Calculated properties

hybrid DFT (HSE06) run on Ag1 Al1 As2 Ca3 Se2 (space group No. 14) finished: net magnetic moment μ = 0.00 Bohr magnetons per atom
DFT (r2SCAN) run on Ge3 La2 Th2 (space group No. 199) finished: net magnetic moment μ = 0.00 Bohr magnetons per atom
DFT (r2SCAN) run on B2 Co1 Ni1 Ta1 W1 (space group No. 31) finished: net magnetic moment μ = 0.00 Bohr magnetons per atom
DFT (r2SCAN) run on Ag1 Au1 Si1 Te4 Zn1 (space group No. 82) finished: net magnetic moment μ = 0.00 Bohr magnetons per atom
DFT (r2SCAN) run on Cs2 Hf6 K1 N18 Sc9 (space group No. 162) finished: net magnetic moment μ = 0.00 Bohr magnetons per atom
hybrid DFT (HSE06) run on Ca6 Ge8 O24 Sb1 (space group No. 1) finished: net magnetic moment μ = 0.00 Bohr magnetons per atom
r²SCAN+rVV10 run on Pb1 Sn1 Te2 (space group No. 26) finished: net magnetic moment μ = 0.00 Bohr magnetons per atom
r²SCAN+rVV10 run on As1 In1 Mg1 Te1 (space group No. 156) finished: net magnetic moment μ = 0.00 Bohr magnetons per atom
DFT (r2SCAN) run on Al5 O12 Rh3 (space group No. 146) finished: net magnetic moment μ = 0.00 Bohr magnetons per atom
DFT (r2SCAN) run on Au1 La1 Pt4 (space group No. 216) finished: net magnetic moment μ = 0.00 Bohr magnetons per atom
r²SCAN+rVV10 run on CsC4Bi2Se (space group P2/m) finished: net magnetic moment μ = 0.00 Bohr magnetons per atom
r²SCAN+D4 run on BiHgO2Cl (space group C2/c) finished: net magnetic moment μ = 0.00 Bohr magnetons per atom
DFT (r2SCAN) run on Hf4 N15 Ti10 (space group No. 85) finished: net magnetic moment μ = 0.00 Bohr magnetons per atom
DFT (r2SCAN) run on Mo3 O8 Zr1 (space group No. 156) finished: net magnetic moment μ = 0.00 Bohr magnetons per atom
hybrid DFT (HSE06) run on Ca2NiCuAs2 (space group P-6m2) finished: net magnetic moment μ = 0.03 Bohr magnetons per atom
DFT (r2SCAN) run on Ti2CuAu2 (space group I4/mmm) finished: net magnetic moment μ = 0.00 Bohr magnetons per atom
DFT (r2SCAN) run on Cu1 Lu15 O56 Ti16 (space group No. 12) finished: net magnetic moment μ = 0.00 Bohr magnetons per atom
r²SCANh run on Au2 Li7 O44 Ta15 (space group No. 1) finished: net magnetic moment μ = 0.00 Bohr magnetons per atom
DFT (r2SCAN) run on Co3Pt5 (space group Cmmm) finished: net magnetic moment μ = 1.03 Bohr magnetons per atom
r²SCAN+rVV10 run on Ge1 Os1 Se1 (space group No. 14) finished: net magnetic moment μ = 0.00 Bohr magnetons per atom
DFT (r2SCAN) run on Co1 Ni3 Te8 (space group No. 164) finished: net magnetic moment μ = 0.00 Bohr magnetons per atom
HSE06+D3 run on Pr2 S2 Se1 (space group No. 62) (remark: 4f moments left out) finished: net magnetic moment μ = 0.00 Bohr magnetons per atom
DFT (r2SCAN) run on TiMoGa6 (space group Cmcm) finished: net magnetic moment μ = 0.00 Bohr magnetons per atom
r²SCAN+rVV10 run on KLaTeSe (space group R3m) finished: net magnetic moment μ = 0.00 Bohr magnetons per atom